Computed values

| compound | space group | case | method | specific surface energy [J/m²] |
|---|---|---|---|---|
| PtAg3(0 1 0) surface | C2/m, no. 12 | slab thickness = 4.2 Å | PBEsol | 1.48 |